Simulation summary

monoclinic HfO2 (space group P21/c), Si on Hf's site next to W on Hf's site, net spin 1 μB at charge +1 and 2 μB at charge 0, in a metastable form at charge 0
functional: DD-r2SCAN
remark: the host also self-traps holes; such values missed their lab check
FWHM at 0 K of the luminescence from hole capture by a centre of charge 0: 0.54 eV